First-principles data

* 4H-SiC, Cl_C-C_Si associate, 4H polytype, charge +2, spin 1/2, on the hexagonal site of Si and the quasi-cubic site of C, about Cs symmetry, nucleus: C with 3 C at 1.56 to 1.57 Å, part of the defect and with the most spin: DFT-HSE06 isotropic ¹³C hyperfine coupling constant 103 MHz, axial component b of the carbon-13 hyperfine tensor (A∥ = a + 2b) 61.0 MHz, net spin within the atom's Voronoi cell 0.572 electrons, integrated s spin density inside the atomic PAW sphere 0.026 electrons, spin-up minus spin-down p occupation in the atom's PAW sphere 0.332 electrons
* aluminum-doped Hf0.25Zr0.75O2, monoclinic P21/c polymorph, 6.25% cation-site substitution, 1.56% of O sites vacant as compensation, stress-free, one quasi-random Zr23Hf7Al2O63 cell: DFT-HSE06 (remark: not checked against measurements) shortest pseudocubic lattice parameter 5.138 Å, second-longest pseudocubic lattice parameter 5.154 Å, long-axis lattice parameter of the pseudocubic cell 5.316 Å
* baddeleyite-type HfO2, H_i-In_Hf associate, charge +1, spin 1/2, about C1 symmetry, nucleus: O with 2 Hf at 2.06 to 2.09 Å and 1 In at 2.07 Å, 2.72 Å from the atom with the most spin: r2SCAN on HSE06 geometries (remark: in a test radical the isotropic part was over 25% off the all-electron value) isotropic ¹⁷O HFCC -7.64 MHz, ¹⁷O dipolar hyperfine coupling T (A∥ = a_iso + 2T) -6.17 MHz
* sapphire (Al2O3), Rh_Al, charge +1, spin 1/2, about C1 symmetry, nucleus: Rh with 6 O at 1.94 to 1.98 Å, part of the defect and with the most spin: r2SCAN on HSE06 geometries net spin within the atom's Voronoi cell 0.662 electrons
* amorphous InGaZnO4 surface at a coverage of 6.9 OH per nm², C atom (in C6H17HfN2O; bonded to 2 H, N and C; C-N 1.46 Å, C-C 1.53 Å) of the adsorbed product of the step O-Hf(NEtMe)3* + H2O → O-Hf(NEtMe)2(OH)* + HNEtMe (earlier: Hf(NEtMe)4 binds at O-H and loses NEtMe as HNEtMe), coverage 0.86 per nm²: HSE06 ΔSCF on r2SCAN+rVV10 geometries (remark: not checked against measurements; one small patch, and a learned potential made the glass; the surface is metastable, as it has a lower form; the product may have lower forms) C 1s chemical shift referenced to the carbon atom bonded to 2 H, N and C in the free tetrakis(ethylmethylamido)hafnium molecule -1.10 eV
* diamond cubic Si [Fd-3m], Zn on Si's site next to interstitial Co, net spin 0 μB at charge +1 and 1 μB at charge 0: HISS (remark: may be a broken-symmetry spin state; the spin is unsure; such values missed their lab check) photoluminescence linewidth at 0 K for recombination of a conduction-band electron with the defect in charge state +1 0.14 eV
* In-Zn-O in the amorphous phase (In:Zn at. ratio 5:1), O atom (bonded to 3 In and 1 Zn; 2.79 Å from the defect) at interstitial H (charge -1; as H on metal; nearest metals In at 1.8 Å, Zn at 1.9 Å, In at 2.8 Å, Zn at 2.9 Å and In at 2.9 Å): HSE06 on r2SCAN geometries (remark: such values missed their lab check; a learned potential made the glass; usually not the lowest form at this charge; the sign means little, as η is near 1) electric quadrupole coupling constant C_Q of the O-17 nucleus 2.19 MHz
* a single Mo adatom on one layer of pseudomorphic Ru on Pt(111): RPBE (remark: not checked against measurements; the added element's arrangement is assumed) lowest hopping diffusion barrier 0.357 eV, exchange diffusion barrier with a surface atom 0.604 eV
* amorphous In-Zn oxide (In:Zn = 1:1), O atom (of a hydroxyl; neighbours In at 2.12 Å (which has 6 O), In at 2.18 Å (6 O); H at 1.007 Å; 1.01 Å from the defect) at interstitial H (charge -1; as a hydroxyl; nearest metals In at 2.5 Å, In at 2.7 Å, In at 2.8 Å, In at 2.8 Å and In at 3.1 Å): DFT-r2SCAN (remark: such values missed their lab check; a learned potential made the glass; it may ionize in a larger cell; metals trap two of the electrons, and in HSE06 such forms are almost never as stable as charge +1) electric quadrupole coupling constant C_Q of the O-17 nucleus 5.18 MHz, quadrupolar asymmetry 0.44
* O_i near the SiO2/Al0.25Ga0.75N interface, both polar faces of Al0.25Ga0.75N, 5.1 Å into the Al0.25Ga0.75N from interface 2, the N face, (000-1), of Al0.25Ga0.75N against SiO2, bonded to 2 Al + 2 Ga at charge +2, bonded to 3 Al at charge -2: DFT-HSE06 (remark: one site in one model) M_tot (spin) for charge state -1 1 μ_B, nearest-neighbor distance of the O atom, to Al, charge state -1 1.703 Å, IAO charge of the O atom, charge state -1 -0.84 e, maximum Hirshfeld spin moment on a single atom (N), charge state -1 0.62 μ_B
* aqueous cleavage of the Si-Si bond of SiH2-SiH2 in the ring SiH2(SiH2)4 (a cluster model of amorphous silicon) by water, 3 further explicit waters, in pure water, direct path with no adduct: B3LYP-D4/C-PCM (remark: this method missed its lab check) free energy difference at 25 °C between the two points that fix the ωB97M-V barrier (upper minus lower) 133.4 kJ/mol
* gaseous ClF3, name: chlorine trifluoride: binary-encounter-Bethe (BEB) theory on G0W0 levels//ωB97X-D3(BJ) (remark: not checked against measurements) energy of the electron-impact ionisation cross-section maximum 109 eV
* a single W adatom on two layers of pseudomorphic Ru on Rh(111): r2SCAN+rVV10 (remark: this method missed its lab check on metal adatoms; the slab's magnetism may be an artefact; the added element's arrangement is assumed) E_ad, free-atom reference (negative for exothermic adsorption) -6.588 eV
* rutile MgF2 [P42/mnm], Au on Mg's site: r2SCAN with HSE06 band edges (remark: a further charge may be stable; this method missed its lab check) minimum stable charge state -3 e
* oxygen-doped 2H-MoSe2 (P63/mmc) at a doping level of 3.2×10²⁰ atoms/cm³ (1% Se-site substitution), bulk layered crystal, periodic array of neutral dopants, at the undoped r2SCAN+rVV10 lattice, no spin-orbit coupling: LAK on r2SCAN+rVV10 geometries (remark: not checked against measurements) calculated energy gap of the pure host crystal 1.063 eV, calculated lowest unoccupied minus highest occupied band energy in the doped supercell over the k-point set 1.057 eV
* splitting of surface-bound MoBr4 into adsorbed MoBr3 and one bromine adatom on the silicon-terminated (112) face of tetragonal MoSi2 precovered with 8.1 chlorine atoms per square nanometer, 1.24 nm² cell: harmonic transition-state theory on optB88-vdW//rev-vdW-DF2 (remark: the same calculation in rev-vdW-DF2 missed its lab check on clean surfaces' barriers; the surface itself rearranges; the layer has a lower arrangement that the search missed; the saddle has no imaginary mode on a rigid slab; the layer rearranges into a higher form than its reference, and a lower one may exist; may include a further rebuilding of the surface; may be too fast, as any rise to the separated fragments isn't counted) log10 of the forward rate constant in s⁻¹ at 200 °C -5.6, log10 of the forward rate constant in s⁻¹ at 300 °C -2.9, log10 of the forward rate constant in s⁻¹ at 400 °C -0.9
* intermediate in the aqueous cleavage of the Si-Ge bond of SiH2-Ge on an edge of a ten-atom cage cut from silicon and capped with H, as on a (100) face, with Si elsewhere (a cluster model of SiGe) by water, 3 further explicit waters, in pure water, direct path with no adduct; at this point: with the bond broken and a new group on the center: ωB97M-V/SMD//B3LYP-D4 IAO charge on the central Si atom 0.87 e, leaving Ge atom charge (IAO) -0.47 e, Wiberg bond index (WBI) for the new Si-O bond 0.72
* monolayer MoTe2 with an adsorbed Fe_5 cluster, lowest form found, unreacted with the surface: rev-vdW-DF2 (remark: the same calculation in r2SCAN+rVV10 missed its lab check) energy per atom relative to the bulk metal 2.09 eV, E_b = (E_slab + n E_atom − E_cluster/slab)/n 2.94 eV
* reaction Ir(EtCp)(chd)* → Ir(cyclo[CH2CHCHCHCHCH])(EtCp)* + H* on Ir(211) precovered with 1.6 (EtCp) per nm², 1.82 nm² cell, chd: 1,3-cyclohexadiene: harmonic transition-state theory on RPBE//rev-vdW-DF2 (remark: may be too fast, as any rise to the separated fragments isn't counted) log10 of the reactive sticking coefficient at 300 °C, neglecting site blocking by the layer -23.7
* single Ag adatom on a bare TiO2 anatase (101) slab: transition-state theory on rev-vdW-DF2 with r2SCAN+rVV10's prefactor (remark: the same calculation in r2SCAN+rVV10 missed its lab check on barriers) per-path rate constant for hopping in the lowest-barrier direction at 25 °C 340 s⁻¹, per-path rate constant for hopping in the lowest-barrier direction at 100 °C 43000 s⁻¹, per-path rate constant for hopping in the lowest-barrier direction at 250 °C 1e+07 s⁻¹, per-path rate constant for hopping in the lowest-barrier direction at 400 °C 2.2e+08 s⁻¹
* cubic In2O3, O_i-Hf_In associate, charge -1, C1 symmetry, local vibrational mode: the 3rd highest of 5, mostly of atoms other than the defect's O: DFT-r2SCAN (remark: may lie within the host's longitudinal optical band) normalised kinetic energy distribution (KED) weight in the mode for a neighbouring O atom 2.46 Å away from the defect's O 0.33, normalised kinetic energy distribution (KED) weight in the mode for a neighbouring O atom 2.55 Å away from the defect's O 0.22, fraction of the mode's kinetic energy localized on the defect's O atom 0.09, kinetic energy fraction of the mode localized on an O atom near the defect 0.06, normalised kinetic energy distribution (KED) weight in the mode for a neighbouring O atom 2.58 Å away from the defect's O 0.04, normalised kinetic energy distribution (KED) weight in the mode for a neighbouring O atom 2.66 Å away from the defect's O 0.02
* a free-standing (101) film of 5 cation layers cut from tetragonal (P42/nmc) Hf0.5Zr0.5O2, indexed on a 3.6 × 3.6 × 5.2 Å cell, Hf and Zr in alternate planes, with 4 × (O added as a peroxide) on each face per 45 Å² cell: one-shot HSE06 on r2SCAN+rVV10 orbitals and geometries (remark: not checked against measurements; it may have no barrier to the lower form; only metastable; the k-mesh can miss a band edge) bulk-based electron affinity of the surface with the higher vacuum level 2.63 eV
* one-layer-thick 2D MoS2, one impact of a neutral 25 eV Xe atom, incident along the normal, aimed at a point 0.1 Å from the highest Mo atom, on a line that passes 1.77 Å from S at the top and 1.80 Å from S at the top, slab at 0 K, at the moment of the greatest force on the projectile: DFT-r2SCAN (remark: not checked against measurements; one trajectory, not a mean) relative potential energy (reference: substrate at rest, projectile far from the surface) 10.92 eV
* amorphous Si2N2O with NH2, OH and NH surface densities of 1.7, 3.4 and 3.4 nm⁻², respectively, etch step (*NH)2(*O)SiF + HF(g) + NH3(g) → (*NH)2SiF2 + *OH + NH3(g) (HF breaking the Si-O back bond, with NH3 as the proton's relay), at the Si that starts bonded to F at 1.59, O at 1.64, N at 1.69 and N at 1.71 Å, whose 1.64 Å bond breaks, 1.18 nm² cell: RPBE//r2SCAN+rVV10 (remark: r2SCAN+rVV10 missed its lab check on barriers; a proton is already shared or passed in the adsorbed state; its edge-sharing tetrahedra may be unusually reactive; one patch of a glass that a learned potential made; one site of one small amorphous model; the surface is metastable, as it has a lower form) E_a (from the adsorbed state) 1.49 eV